First-principles data

Formula, System, Method, Remark, Ga 1s BE shift (initial state only) vs. mean Ga BE of the defect-free film [eV], "Initial-state contribution to the Ga 1s binding energy shift, referenced to the same atom with no defect present [eV]"
InGaZnO4 (amorphous), "Ga atom (bonded to 4 O; 3.92 Å from the defect) at interstitial H (charge -1; as H on metal; nearest metals Zn at 1.8 Å, Ga at 1.8 Å, In at 2.1 Å, In at 2.7 Å and Zn at 3.1 Å)", r²SCAN, "not checked against measurements; a learned potential made the glass; usually not the lowest form at this charge; without the cell's charged background, about 0.2 eV higher per unit of positive charge; with the core hole its sign may differ", -0.39, -0.12